{"formula": "an extra Be atom in amorphous ZrB2", "case": "relaxed from the largest voids, mean over sites", "xc": "DFT-r2SCAN", "remark": "this method missed its lab check; a learned potential made the glass; single hops understate the barrier to diffusion", "smallest single-jump activation barrier [eV]": 1.50, "saddle-point energy of the lowest-barrier hop relative to bulk Be [eV]": 1.23}
{"formula": "additional antimony atom in the amorphous W39Si23N38 matrix", "case": "relaxed from the largest voids, site-averaged", "xc": "DFT-r2SCAN", "remark": "this method missed its lab check; a learned potential made the glass; the glass settled further at some sites; single hops understate the barrier to diffusion", "smallest single-jump activation barrier [eV]": 2.19, "saddle-point energy of the lowest-barrier hop relative to bulk Sb [eV]": 3.69}
{"formula": "additional silicon atom in the amorphous Pd80Si20 matrix", "case": "relaxed from the largest voids, site-averaged", "xc": "DFT-r2SCAN", "remark": "this method missed its lab check; a learned potential made the glass; some hops end in hardly any well; single hops understate the barrier to diffusion", "smallest single-jump activation barrier [eV]": 0.51}
{"formula": "additional antimony atom in the amorphous NbN matrix", "case": "relaxed from the largest voids, site-averaged", "xc": "RPBE on r2SCAN geometries", "remark": "the same calculation in r2SCAN missed its lab check; a learned potential made the glass; other atoms move most in some hops; the glass settled further at some sites; single hops understate the barrier to diffusion", "smallest single-jump activation barrier [eV]": 2.31}
{"formula": "additional potassium atom in the amorphous TaB2 matrix", "case": "relaxed from the largest voids, site-averaged", "xc": "PBEsol on r2SCAN geometries", "remark": "the same calculation in r2SCAN missed its lab check; a learned potential made the glass; single hops understate the barrier to diffusion", "smallest single-jump activation barrier [eV]": 2.12, "saddle-point energy of the lowest-barrier hop relative to bulk K [eV]": 7.27}
{"formula": "additional vanadium atom in the amorphous NbN matrix", "case": "relaxed from the largest voids, site-averaged", "xc": "PBEsol on r2SCAN geometries", "remark": "the same calculation in r2SCAN missed its lab check; a learned potential made the glass; the electronic state varies in some hops; the glass settled further at some sites; other atoms move most in some hops; some hops don't start from their lowest state; single hops understate the barrier to diffusion", "smallest single-jump activation barrier [eV]": 1.84, "saddle-point energy of the lowest-barrier hop relative to bulk V [eV]": 1.03}
{"formula": "additional indium atom in the amorphous Ta50N32O18 matrix", "case": "relaxed from the largest voids, site-averaged", "xc": "RPBE on r2SCAN geometries", "remark": "the same calculation in r2SCAN missed its lab check; a learned potential made the glass; some hops don't start from their lowest state; single hops understate the barrier to diffusion", "smallest single-jump activation barrier [eV]": 2.28, "saddle-point energy of the lowest-barrier hop relative to bulk In [eV]": 4.52}
{"formula": "additional indium atom in the amorphous Ti42Si8N50 matrix", "case": "relaxed from the largest voids, site-averaged", "xc": "DFT-r2SCAN", "remark": "this method missed its lab check; a learned potential made the glass; single hops understate the barrier to diffusion", "smallest single-jump activation barrier [eV]": 2.36, "saddle-point energy of the lowest-barrier hop relative to bulk In [eV]": 3.45}
{"formula": "additional yttrium atom in the amorphous Ru46W28N26 matrix", "case": "relaxed from the largest voids, site-averaged", "xc": "RPBE on r2SCAN geometries", "remark": "the same calculation in r2SCAN missed its lab check; a learned potential made the glass; the glass settled further at some sites; single hops understate the barrier to diffusion", "smallest single-jump activation barrier [eV]": 1.45}
{"formula": "additional boron atom in the amorphous W2C matrix", "case": "relaxed from the largest voids, site-averaged", "xc": "DFT-r2SCAN", "remark": "this method missed its lab check; a learned potential made the glass; the glass settled further at some sites; other atoms move most in some hops; some hops end in hardly any well; single hops understate the barrier to diffusion", "smallest single-jump activation barrier [eV]": 0.97, "saddle-point energy of the lowest-barrier hop relative to bulk B [eV]": 0.80}
{"formula": "additional phosphorus atom in the amorphous Ta50N32O18 matrix", "case": "relaxed from the largest voids, site-averaged", "xc": "RPBE on r2SCAN geometries", "remark": "the same calculation in r2SCAN missed its lab check; a learned potential made the glass; a lower path may be missing; the glass settled further at some sites; single hops understate the barrier to diffusion", "smallest single-jump activation barrier [eV]": 1.62, "saddle-point energy of the lowest-barrier hop relative to bulk P [eV]": 1.08}
{"formula": "additional vanadium atom in the amorphous Ta40W35Si25 matrix", "case": "relaxed from the largest voids, site-averaged", "xc": "DFT-r2SCAN", "remark": "this method missed its lab check; a learned potential made the glass; other atoms move most in some hops; the glass settled further at some sites; single hops understate the barrier to diffusion", "smallest single-jump activation barrier [eV]": 1.30, "saddle-point energy of the lowest-barrier hop relative to bulk V [eV]": 1.83}
{"formula": "an extra P atom in amorphous Ru80P20", "case": "relaxed from the largest voids, mean over sites", "xc": "RPBE on r2SCAN geometries", "remark": "the same calculation in r2SCAN missed its lab check; a learned potential made the glass; some hops don't start from their lowest state; other atoms move most in some hops; single hops understate the barrier to diffusion", "smallest single-jump activation barrier [eV]": 0.76}
{"formula": "additional potassium atom in the amorphous Ti35Al15N50 matrix", "case": "relaxed from the largest voids, site-averaged", "xc": "DFT-r2SCAN", "remark": "this method missed its lab check; a learned potential made the glass; single hops understate the barrier to diffusion", "smallest single-jump activation barrier [eV]": 2.06, "saddle-point energy of the lowest-barrier hop relative to bulk K [eV]": 4.20}
{"formula": "additional titanium atom in the amorphous Zr41Si11N48 matrix", "case": "relaxed from the largest voids, site-averaged", "xc": "PBEsol on r2SCAN geometries", "remark": "the same calculation in r2SCAN missed its lab check; a learned potential made the glass; the electronic state varies in some hops; single hops understate the barrier to diffusion", "smallest single-jump activation barrier [eV]": 1.19}
{"formula": "additional niobium atom in the amorphous Ta50N32O18 matrix", "case": "relaxed from the largest voids, site-averaged", "xc": "DFT-r2SCAN", "remark": "this method missed its lab check; a learned potential made the glass; the glass settled further at some sites; single hops understate the barrier to diffusion", "smallest single-jump activation barrier [eV]": 0.93, "saddle-point energy of the lowest-barrier hop relative to bulk Nb [eV]": 1.36}
{"formula": "an extra Ta atom in amorphous Mo2C", "case": "relaxed from the largest voids, mean over sites", "xc": "PBEsol on r2SCAN geometries", "remark": "the same calculation in r2SCAN missed its lab check; a learned potential made the glass; other atoms move most in some hops; some hops don't start from their lowest state; single hops understate the barrier to diffusion", "smallest single-jump activation barrier [eV]": 2.17, "saddle-point energy of the lowest-barrier hop relative to bulk Ta [eV]": 2.93}
{"formula": "additional bismuth atom in the amorphous ZrB2 matrix", "case": "relaxed from the largest voids, site-averaged", "xc": "RPBE on r2SCAN geometries", "remark": "the same calculation in r2SCAN missed its lab check; a learned potential made the glass; some hops end in hardly any well; single hops understate the barrier to diffusion", "smallest single-jump activation barrier [eV]": 3.20, "saddle-point energy of the lowest-barrier hop relative to bulk Bi [eV]": 6.26}
{"formula": "additional gallium atom in the amorphous Ru46W28N26 matrix", "case": "relaxed from the largest voids, site-averaged", "xc": "RPBE on r2SCAN geometries", "remark": "the same calculation in r2SCAN missed its lab check; a learned potential made the glass; the glass settled further at some sites; single hops understate the barrier to diffusion", "smallest single-jump activation barrier [eV]": 1.21}
{"formula": "additional vanadium atom in the amorphous Zr41Si11N48 matrix", "case": "relaxed from the largest voids, site-averaged", "xc": "DFT-r2SCAN", "remark": "this method missed its lab check; a learned potential made the glass; single hops understate the barrier to diffusion", "smallest single-jump activation barrier [eV]": 1.16, "saddle-point energy of the lowest-barrier hop relative to bulk V [eV]": 1.34}
{"formula": "additional zinc atom in the amorphous Ta39Al14N47 matrix", "case": "relaxed from the largest voids, site-averaged", "xc": "RPBE on r2SCAN geometries", "remark": "the same calculation in r2SCAN missed its lab check; a learned potential made the glass; other atoms move most in some hops; the glass settled further at some sites; single hops understate the barrier to diffusion", "smallest single-jump activation barrier [eV]": 1.09, "saddle-point energy of the lowest-barrier hop relative to bulk Zn [eV]": 2.91}
{"formula": "additional beryllium atom in the amorphous Ta4N matrix", "case": "relaxed from the largest voids, site-averaged", "xc": "RPBE on r2SCAN geometries", "remark": "the same calculation in r2SCAN missed its lab check; a learned potential made the glass; single hops understate the barrier to diffusion", "smallest single-jump activation barrier [eV]": 1.80, "saddle-point energy of the lowest-barrier hop relative to bulk Be [eV]": 1.12}
{"formula": "additional phosphorus atom in the amorphous TiSi matrix", "case": "relaxed from the largest voids, site-averaged", "xc": "DFT-r2SCAN", "remark": "this method missed its lab check; a learned potential made the glass; other atoms move most in some hops; single hops understate the barrier to diffusion", "smallest single-jump activation barrier [eV]": 0.80, "saddle-point energy of the lowest-barrier hop relative to bulk P [eV]": 0.41}
{"formula": "an extra Ga atom in amorphous TiB2", "case": "relaxed from the largest voids, mean over sites", "xc": "DFT-r2SCAN", "remark": "this method missed its lab check; a learned potential made the glass; other atoms move most in some hops; the glass settled further at some sites; single hops understate the barrier to diffusion", "smallest single-jump activation barrier [eV]": 1.55}